Calculations on the reaction Si-CH3 + H2 → Si-H + CH4 of one molecule with one Si-CH3 bond in methyl-terminated OSG (SiCOH) with Me/Si ≈ 0.33 (Si30C10O55H30 cell) (representative scissile bond of 1.84 Å, attacked Si center bearing 3 O and 1 C, departing C bearing 3 H and 1 Si, angled 111°, 111° and 111° from that bond) with rev-vdW-DF2 on r2SCAN+rVV10 geometries (remark: barely checked against measurements; the glass is a bond-switching model; other bonds change too; probably about 0.2 eV too low, to judge by coupled cluster on molecules) yield an energy of the transition state with respect to the separated reactants (free molecule and glass) of 2.91 eV and an activation energy relative to the molecule's lowest-energy state next to the bond of 2.96 eV. Calculations on the reaction Mo(NtBu)2(NMe2)2 → Mo(NtBu)(NMe2)2* + NtBu* (Mo(NtBu)2(NMe2)2 = bis(tert-butylimido)bis(dimethylamido)molybdenum) at a full inhibitor layer of acetylacetone (enol) (bound by Hacac → C5H7O2* + ½ H2; 2.7 per nm²), less one molecule per cell, on clean (110) facet of W (1.48 nm² supercell) with r2SCAN+rVV10 (remark: not checked against measurements; the inhibitors move aside, over an unknown barrier) yield a transition-state energy relative to the separated reactants of 0.70 eV, a surface reaction barrier starting from the adsorbed state of 1.57 eV, a transition-state energy difference between the inhibited and uninhibited surfaces (inhibited − uninhibited, each at its best site) of 5.88 eV and a ΔE, separated reactants → adsorbed products of -0.26 eV. Calculations on the reaction O-H* + Ru(dmbd)(CO)3 → O-Ru(CO)3(dmbd·H)* (Ru(dmbd)(CO)3 = tricarbonyl(2,3-dimethylbutadiene)ruthenium) at a full inhibitor layer of acetic acid (bound by AcOH + OH* → C2H3O2* + H2O; 3.4 per nm²), less one molecule per cell, on amorphous SiO2 with 4.1 OH/nm² (1.45 nm² supercell) with optB88-vdW//r2SCAN+rVV10 (remark: not checked against measurements; one patch of a glass that a learned potential made; the slab has a lower form) yield a transition-state energy relative to the separated reactants of 0.36 eV, a surface reaction barrier starting from the adsorbed state of 1.33 eV and a ΔE, separated reactants → adsorbed products of -0.71 eV. With PBE0-D3(BJ) on r2SCAN+rVV10 geometries, we obtain for the reaction B-N + H2 → B-H + H-N of one molecule with one B-N bond in amorphous SiBCN network in which 8% of the atoms are hydrogen (simulation cell Si28B24N54C8H10) (at one 1.4 Å bond picked as typical, with the attacked B bonded to 2 N and 1 C, and the leaving N to 1 H, 1 B and 1 Si at angles of 120° and 123° to the bond) (remark: barely checked against measurements; the glass is a bond-switching model; this glass's gap and easiest reactions may be those of defects; probably about 0.2 eV too low, to judge by coupled cluster on molecules; the attacked bond doesn't fully break) an energy of the transition state with respect to the separated reactants (free molecule and glass) of 1.84 eV and an activation energy relative to the molecule's lowest-energy state next to the bond of 2.00 eV. With HSE06-D3(BJ)//r2SCAN+rVV10, we obtain for the reaction Hf(NEtMe)4 → HfC12H32N4(H)* (in which the surface's O-H bond parts, with what it took from the surface in brackets; Hf(NEtMe)4 = tetrakis(ethylmethylamido)hafnium) at a full inhibitor layer of acetic acid (bound by AcOH + OH* → C2H3O2* + H2O; 6.7 per nm²), less one molecule per cell, on amorphous HfO2 with 6.7 OH/nm² (1.19 nm² supercell) (remark: not checked against measurements; one patch of a glass that a learned potential made) a transition-state energy relative to the separated reactants of 0.10 eV, a transition-state energy difference between the inhibited and uninhibited surfaces (inhibited − uninhibited, each at its best site) of 1.86 eV and a ΔE, separated reactants → adsorbed products of -1.54 eV. With r2SCAN+rVV10, we obtain for the reaction Hf(OtBu)4 → Hf(OtBu)3* + OtBu* (Hf(OtBu)4 = tetrakis(tert-butoxo)hafnium) on amorphous Al2O3 with 7.2 OH/nm² (2.22 nm² supercell) (remark: this method missed its lab check on barriers; one patch of a glass that a learned potential made; the saddle may be that of another motion; the slab has a lower form) a transition-state energy relative to the separated reactants of -1.37 eV. With r2SCAN+rVV10, we obtain for the reaction Si-O + NH3 → Si-NH2 + H-O of one molecule with one Si-O bond in amorphous SiOCN network in which 11% of the atoms are hydrogen (simulation cell Si40O40N18C10H14) (local geometry of one site picked for low-energy transition and final states: 1.65 Å bond from the attacked Si (2 O and 2 N ligands) to the leaving O (bound to 2 Si, 134° apart)) (remark: barely checked against measurements; the glass is a bond-switching model; probably about 0.2 eV too low, to judge by coupled cluster on molecules) an energy of the transition state with respect to the separated reactants (free molecule and glass) of 0.25 eV and an activation energy relative to the molecule's lowest-energy state next to the bond of 0.91 eV. Calculations on the etch step (*Si)SiCl3 + Cl(g) → *Si• + SiCl4(g) (Cl• breaking the last Si-Si back bond; once the site has reacted with 2 Cl2) on Si(100)-(2×1) passivated with one Cl per dimer atom (two per dimer) (1.18 nm² surface cell) with HSE06-D3(BJ)//r2SCAN+rVV10 with a ωB97M-V cluster correction (remark: r2SCAN+rVV10 missed its lab check on barriers; includes the strain of a crowded layer; semilocal DFT tends to lower or remove radicals' barriers; without the halogen atom's spin-orbit coupling) yield a transition-state energy relative to the separated reactants of 0.41 eV. With r2SCAN on r2SCAN+rVV10 geometries, we obtain for the reaction Si-Si + H2O → Si-OH + H-Si of one molecule with one Si-Si bond in silicon-rich hydrogenated amorphous silicon nitride (SiN:H) with 13% H (modelled as Si52N56H16) (at one 2.5 Å bond picked as typical, with the attacked Si bonded to 3 N and 1 Si, and the leaving Si to 3 N and 1 Si at angles of 81°, 109° and 133° to the bond) (remark: barely checked against measurements; the glass is a bond-switching model; probably about 0.2 eV too low, to judge by coupled cluster on molecules; the attacked bond doesn't fully break) an energy of the transition state with respect to the separated reactants (free molecule and glass) of 1.70 eV and an activation energy relative to the molecule's lowest-energy state next to the bond of 2.22 eV. Calculations on the reaction Hf(NMe2)4 → C8H23HfN4* + H* (by C-H scission; Hf(NMe2)4 = tetrakis(dimethylamido)hafnium) at a full inhibitor layer of pyridine (bound by pyridine → C5H4N* + ½ H2; 4.6 per nm²), less one molecule per cell, on bare Mo(110) (1.54 nm² cell) with optB88-vdW//r2SCAN+rVV10 (remark: not checked against measurements) yield a transition-state energy relative to the separated reactants of 0.15 eV, a surface reaction barrier starting from the adsorbed state of 0.94 eV, a transition-state energy difference between the inhibited and uninhibited surfaces (inhibited − uninhibited, each at its best site) of 2.92 eV and a ΔE, separated reactants → adsorbed products of -0.44 eV. With optB88-vdW//r2SCAN+rVV10, we obtain for the reaction O-H* + MoCl5 → O-MoCl4* + HCl at a full inhibitor layer of 3-hexyne (bound by hexyne + H* → C6H11*; 2.7 per nm²) on amorphous MoO3 with an OH density of 4.1 nm⁻², as a model of native Mo oxide (1.46 nm² supercell) (remark: not checked against measurements; a higher saddle may lie on the way; from a constrained structure, not a true saddle; one patch of a glass that a learned potential made; the products lie above the transition state) a transition-state energy relative to the separated reactants of -0.21 eV and a transition-state energy difference between the inhibited and uninhibited surfaces (inhibited − uninhibited, each at its best site) of 0.23 eV. Calculations on the reaction O-H* + MoO2Cl2 → O-MoOCl2(OH)* on TiN(111) with θ(O) = 1 at the next N sites and θ(H) = 1/3 on top of the O (0.93 nm² supercell) with r2SCAN+rVV10 (remark: this method missed its lab check on barriers) yield a transition-state energy relative to the separated reactants of -1.23 eV. Calculations on the reaction MoCl5 → MoCl5* (between the inhibitors) at a full inhibitor layer of acetic acid (bound by AcOH → C2H3O2* + ½ H2; 6.8 per nm²), less one molecule per cell, on clean (0001) facet of Co (1.47 nm² supercell) with r2SCAN+rVV10 (remark: not checked against measurements; the inhibitors move aside, over an unknown barrier; the top may be a constrained point on the way into the layer) yield a transition-state energy relative to the separated reactants of -1.67 eV. Calculations on the reaction [C5H6O2]H* + Ru(EtCp)2 → [C5H6O2]Ru(EtCp)* + EtCpH (Ru(EtCp)2 = bis(ethylcyclopentadienyl)ruthenium) at a full inhibitor layer of acetylacetone (enol) (bound by Hacac → C5H7O2* + ½ H2; 2.5 per nm²) on clean (0001) facet of Ru (1.57 nm² supercell) with rev-vdW-DF2//r2SCAN+rVV10 (remark: not checked against measurements) yield a transition-state energy relative to the separated reactants of 1.97 eV, a surface reaction barrier starting from the adsorbed state of 2.81 eV, a ΔE, separated reactants → adsorbed products of 0.89 eV and a reaction energy between isolated reactants and isolated products of 2.26 eV. Calculations on the reaction N-[C4H8O]* + Hf(NMe2)4 → N-Hf(NMe2)3* + [C4H8O]NMe2* (Hf(NMe2)4 = tetrakis(dimethylamido)hafnium) at a full inhibitor layer of butanal (bound by butanal → C4H8O*; 0.9 per nm²) on amorphous Si3N4 film surface with NH2 and NH site densities of 4.3 and 4.3 nm⁻², respectively (1.16 nm² supercell) with HSE06-D3(BJ)//r2SCAN+rVV10 (remark: not checked against measurements; its edge-sharing tetrahedra may be unusually reactive; one patch of a glass that a learned potential made; the slab has a lower form) yield a transition-state energy relative to the separated reactants of 1.40 eV, a surface reaction barrier starting from the adsorbed state of 2.61 eV and a ΔE, separated reactants → adsorbed products of -0.33 eV. Calculations on the reaction Si-O + NH3 → Si-NH2 + H-O of one molecule with one Si-O bond in non-crystalline Al2SiO5 (one site chosen for a low-lying TS, bond length 1.61 Å, attacked Si neighbors: 4 O, leaving O neighbors: 1 Si + 1 Al, Si–O–Al angle: 122°) with r2SCAN+rVV10 (remark: barely checked against measurements; a learned potential made the glass; other bonds change too; probably about 0.2 eV too low, to judge by coupled cluster on molecules; the search is unsure in glasses with a metal; the attacked bond doesn't fully break) yield an energy of the transition state with respect to the separated reactants (free molecule and glass) of 0.52 eV. Calculations on the reaction [C2H5O]* + Ru(EtCp)2 → EtCp* + [C2H5O]Ru(EtCp) (Ru(EtCp)2 = bis(ethylcyclopentadienyl)ruthenium) at a full inhibitor layer of ethanol (bound by EtOH → C2H5O* + ½ H2; 4.7 per nm²), less one molecule per cell, on clean (111) facet of Cu (1.48 nm² supercell) with optB88-vdW//r2SCAN+rVV10 (remark: not checked against measurements; a lower path may exist; an inhibitor lifts off the surface, over an unknown barrier; from a constrained structure, not a true saddle) yield a transition-state energy relative to the separated reactants of 1.63 eV and a surface reaction barrier starting from the adsorbed state of 2.56 eV. With ωB97M-V//r2SCAN+rVV10, we obtain for the reaction O-[C3H9Si]* + HfCl4 → O-HfCl3* + [C3H9Si]Cl at a full inhibitor layer of (dimethylamino)trimethylsilane (bound by SiMe3(NMe2) + H* → SiC3H9* + C2H7N; 3.4 per nm²) on amorphous TiO2 with 4.1 OH per nm² (1.46 nm² cell) (remark: not checked against measurements; one patch of a glass that a learned potential made; the top may be a constrained point on the way into the layer) a transition-state energy relative to the separated reactants of -0.16 eV. With rev-vdW-DF2//r2SCAN+rVV10, we obtain for the reaction O-H* + Ru(tmm)(CO)3 → O-Ru(CO)3(tmm·H)* (Ru(tmm)(CO)3 = tricarbonyl(trimethylenemethane)ruthenium) at a full inhibitor layer of (dimethylamino)trimethylsilane (bound by SiMe3(NMe2) + H* → SiC3H9* + C2H7N; 3.0 per nm²) on hydroxylated monoclinic ZrO2 (-111) surface with a bridging OH density of 4.5 nm⁻² (1.33 nm² supercell) (remark: not checked against measurements; from a constrained structure, not a true saddle) a transition-state energy relative to the separated reactants of 3.96 eV, a surface reaction barrier starting from the adsorbed state of 4.35 eV and a transition-state energy difference between the inhibited and uninhibited surfaces (inhibited − uninhibited, each at its best site) of 3.57 eV. Calculations on the reaction Si-OH + HF → Si-F + H2O of one molecule with one Si-OH bond in amorphous SiO2 with one OH group per six Si atoms (Si36O75H6 model) (scissile bond 1.62 Å, one site picked for a low-lying TS, Si reaction center bound to 4 O, departing O bound to 1 H and 1 Si at 122° from the scissile bond) with r2SCAN on r2SCAN+rVV10 geometries (remark: barely checked against measurements; the glass is a bond-switching model; probably about 0.2 eV too low, to judge by coupled cluster on molecules; the highest of 2 saddles; counted from a lower form of the glass) yield an energy of the transition state with respect to the separated reactants (free molecule and glass) of 0.52 eV. Calculations on the reaction La-O + H2O → La-OH + H-O of one molecule with one La-O bond in non-crystalline LaAlO3 (site-averaged over 2 representative bonds) with PBE0-D3(BJ) on r2SCAN+rVV10 geometries (remark: barely checked against measurements; a learned potential made the glass; probably about 0.2 eV too low, to judge by coupled cluster on molecules; the search is unsure in glasses with a metal; many such bonds gave no path; the molecule may have easier ways to react; at some sites the attacked bond doesn't fully break; at some sites a higher saddle may lie on the way) yield an energy of the transition state with respect to the separated reactants (free molecule and glass) of 0.20 eV. With r2SCAN on r2SCAN+rVV10 geometries, we obtain for the reaction Si-O + NH3 → Si-NH2 + H-O of one molecule with one Si-O bond in porous OSG (SiCOH) with CH3/Si = 2/3 (Si27C18O45H54 cell) (lowest located in a site search for this bond type) (remark: barely checked against measurements; the glass is a bond-switching model; probably about 0.2 eV too low, to judge by coupled cluster on molecules) an energy of the transition state with respect to the separated reactants (free molecule and glass) of 1.09 eV. Calculations on the reaction Si-C + H2O → Si-OH + H-C of one molecule with one Si-C bond in a-SiC:H with 42 at.% H (modeled as Si40C44H60) (one representative site: d(Si–C) = 1.88 Å, attacked Si neighbors 4 C, leaving C neighbors 2 H + 2 Si, ∠Si–C–X = 107°, 108°, 111° from this bond) with PBE0-D3(BJ) on r2SCAN+rVV10 geometries (remark: barely checked against measurements; the glass is a bond-switching model; probably about 0.2 eV too low, to judge by coupled cluster on molecules) yield an energy of the transition state with respect to the separated reactants (free molecule and glass) of 2.62 eV and an activation energy relative to the molecule's lowest-energy state next to the bond of 3.00 eV. With r2SCAN on r2SCAN+rVV10 geometries, we obtain for the reaction Al-O + H2O → Al-OH + H-O of one molecule with one Al-O bond in non-crystalline MgAl2O4 (site-averaged over 2 representative bonds) (remark: barely checked against measurements; a learned potential made the glass; probably about 0.2 eV too low, to judge by coupled cluster on molecules; the search is unsure in glasses with a metal; many such bonds gave no path; the molecule may have easier ways to react; at some sites the attacked bond doesn't fully break; at some sites a higher saddle may lie on the way) an energy of the transition state with respect to the separated reactants (free molecule and glass) of 1.96 eV.